Simulation summary

tetragonal Ag4F10Pu [I4/m] | r2SCAN+U | Bader volume averaged over Ag sites: 16.6 Å³ | Bader volume averaged over Pu sites: 15.1 Å³ | Bader volume averaged over F sites: 12.9 Å³
monoclinic CrK2Mn2O6 [C2] | r2SCAN+U | Bader volume averaged over K sites: 17.6 Å³ | Bader volume averaged over Mn sites: 7.5 Å³ | Bader volume averaged over Cr sites: 7.9 Å³ | Bader volume averaged over O sites: 13.4 Å³
tetragonal Ca8CoO28Si8Zn3 [P-4] | r2SCAN+U | Bader volume averaged over Ca sites: 12.4 Å³ | Bader volume averaged over Zn sites: 10.0 Å³ | Bader volume averaged over Co sites: 10.7 Å³ | Bader volume averaged over Si sites: 2.9 Å³ | Bader volume averaged over O sites: 16.0 Å³
orthorhombic Ba3Rh2Sn2 [Pbcm] | r2SCAN meta-GGA | Bader volume averaged over Ba sites: 28.9 Å³ | Bader volume averaged over Rh sites: 27.1 Å³ | Bader volume averaged over Sn sites: 34.7 Å³
orthorhombic La12Pd5Sn [Immm] | r2SCAN meta-GGA | Bader volume averaged over La sites: 29.8 Å³ | Bader volume averaged over Pd sites: 30.0 Å³ | Bader volume averaged over Sn sites: 48.0 Å³
orthorhombic AlMoSc [Amm2] | r2SCAN meta-GGA | Bader volume averaged over Sc sites: 11.9 Å³ | Bader volume averaged over Mo sites: 25.4 Å³ | Bader volume averaged over Al sites: 16.6 Å³
orthorhombic FeNbP [Pnma] | r2SCAN meta-GGA | Bader volume averaged over Nb sites: 12.6 Å³ | Bader volume averaged over Fe sites: 10.5 Å³ | Bader volume averaged over P sites: 14.6 Å³
monoclinic AlCu [Cm] | r2SCAN meta-GGA | Bader volume averaged over Cu sites: 15.7 Å³ | Bader volume averaged over Al sites: 10.6 Å³
rhombohedral AgBi2O6Pd [R3] | r2SCAN meta-GGA | Bader volume averaged over Ag sites: 16.4 Å³ | Bader volume averaged over Bi sites: 17.8 Å³ | Bader volume averaged over Pd sites: 11.3 Å³ | Bader volume averaged over O sites: 12.8 Å³
orthorhombic Ba2Ga4Ni5 [Fmmm] | r2SCAN meta-GGA | Bader volume averaged over Ba sites: 25.0 Å³ | Bader volume averaged over Ni sites: 16.5 Å³ | Bader volume averaged over Ga sites: 17.2 Å³
orthorhombic AuBaLaO3 [Cmcm] | r2SCAN meta-GGA | Bader volume averaged over Ba sites: 27.5 Å³ | Bader volume averaged over La sites: 18.9 Å³ | Bader volume averaged over Au sites: 26.6 Å³ | Bader volume averaged over O sites: 16.5 Å³
tetragonal Ca2LaPtSr [P4/mmm] | r2SCAN meta-GGA | Bader volume averaged over Sr sites: 37.9 Å³ | Bader volume averaged over Ca sites: 20.8 Å³ | Bader volume averaged over La sites: 52.7 Å³ | Bader volume averaged over Pt sites: 59.4 Å³
tetragonal CoS (cobalt monosulfide) [P4/nmm] | r2SCAN+rVV10 | Bader volume averaged over Co sites: 10.8 Å³ | Bader volume averaged over S sites: 20.6 Å³
C16H28N10NiO10 [P-1] | r2SCAN+rVV10 | Bader volume averaged over Ni sites: 9.0 Å³ | Bader volume averaged over C sites: 8.9 Å³ | Bader volume averaged over O sites: 17.4 Å³ | Bader volume averaged over N sites: 12.1 Å³ | Bader volume averaged over H sites: 4.1 Å³
orthorhombic Co2Hf2In [Immm] | r2SCAN meta-GGA | Bader volume averaged over Hf sites: 15.1 Å³ | Bader volume averaged over Co sites: 17.1 Å³ | Bader volume averaged over In sites: 20.1 Å³
tetragonal Ba2Pd3PtSb4 [P-4m2] | r2SCAN meta-GGA | Bader volume averaged over Ba sites: 25.8 Å³ | Bader volume averaged over Pd sites: 22.2 Å³ | Bader volume averaged over Pt sites: 25.1 Å³ | Bader volume averaged over Sb sites: 25.5 Å³
tetragonal Au2Mg2Sr [P4/mmm] | r2SCAN meta-GGA | Bader volume averaged over Sr sites: 19.8 Å³ | Bader volume averaged over Mg sites: 9.8 Å³ | Bader volume averaged over Au sites: 39.6 Å³
Pd3Cu3In2 [Pmmm] | r2SCAN meta-GGA | Bader volume averaged over Pd sites: 17.0 Å³ | Bader volume averaged over Cu sites: 12.7 Å³ | Bader volume averaged over In sites: 15.2 Å³
ScCoCuSi2 [I-4m2] | r2SCAN meta-GGA | Bader volume averaged over Sc sites: 11.1 Å³ | Bader volume averaged over Co sites: 13.7 Å³ | Bader volume averaged over Cu sites: 13.3 Å³ | Bader volume averaged over Si sites: 16.2 Å³
monoclinic ClCuF4 [P2/c] | r2SCAN+rVV10 | Bader volume averaged over Cu sites: 7.3 Å³ | Bader volume averaged over Cl sites: 23.8 Å³ | Bader volume averaged over F sites: 13.8 Å³
monoclinic Ag2F6HHg [Pc] | r2SCAN meta-GGA | Bader volume averaged over Ag sites: 17.9 Å³ | Bader volume averaged over Hg sites: 21.0 Å³ | Bader volume averaged over H sites: 0.9 Å³ | Bader volume averaged over F sites: 14.7 Å³
rhombohedral Co9Ti2Y [R-3m] | r2SCAN meta-GGA | Bader volume averaged over Y sites: 13.7 Å³ | Bader volume averaged over Ti sites: 10.7 Å³ | Bader volume averaged over Co sites: 13.4 Å³
cubic PtRhTa6 [Pm-3] | r2SCAN meta-GGA | Bader volume averaged over Ta sites: 15.5 Å³ | Bader volume averaged over Rh sites: 20.7 Å³ | Bader volume averaged over Pt sites: 22.7 Å³
Ca3Hf3WN8 [R-3m] | r2SCAN meta-GGA | Bader volume averaged over Ca sites: 11.8 Å³ | Bader volume averaged over Hf sites: 10.7 Å³ | Bader volume averaged over W sites: 9.7 Å³ | Bader volume averaged over N sites: 15.3 Å³